Simulation summary

When a (100)-oriented film of SrLa4Pt4 (~10 Å thick, indexed on the ordered crystal's axes, outermost La replaced by Y) is calculated with DFT-r2SCAN, the WF is 3.1 eV.
When Fe2TiO5 (C2/c) is calculated with DFT-PBEsol, the largest local spin magnetic moment μ_spin is 3.390 μ_B.
We ran DFT-PBEsol on the (100) surface plane of Ti2IrGe2 (P4/mnc) (12.8-Å-thick slab) and found that its WF is 4.0 eV.
When the neutral strontium vacancy (next to 6 Pd and 2 Si) in Sr3Pd3Si (P-1) (supercell of 28 atoms) is calculated with DFT-HSE06, the DOS near E_F (about ±0.4 eV) is 0.353 states/eV per atom.
When Cs2SrSn2S4 (C2/m) is calculated with DFT-HSE06, the mean nearest-neighbour (NN) distance of cesium for a coordination number of 12 is 3.886 Å.
We ran HLE16 on the (010) surface plane of Cd4HgS3Se2 (R3m) (8.4-Å-thick slab) and found that its electron affinity is 5.1 eV.
When BaCu4P2 (C2/m) is calculated with HISS, the DOS near E_F (about ±0.4 eV) is 0.232 states/eV per atom.
When a sheet of InSb3S2Te4 (P1) (2 layers) is calculated with vdW-DF, the orientationally averaged effective hole mass (harmonic average) is 0.264 m0.
When a substitutional titanium impurity at the antimony site (site 3 of 3) in SbTe (P-3m1) (1/18 substitution) is calculated with PET-OMat-S+D3(BJ) (machine-learned potential), the energy of substitution is 0.3 eV.
When a substitutional tin impurity at the silicon site (site 6 of 7) in Si7C3Ge4 (P1) (1/14 substitution) is calculated with DFT-r2SCAN, the energy of substitution is 0.5 eV.
When Cs substituting for Ba in Ba2AuAg3Sn4 (C222) (1 in 6) is calculated with GAM, the DOS near E_F (about ±0.4 eV) is 0.522 states/eV per atom.
When Hf2NbSb (P4/mmm) is calculated with DFT-HSE06, the c33 is 262.8 GPa, the c44 is 76.50 GPa and the Hill-averaged Poisson ratio is 0.263.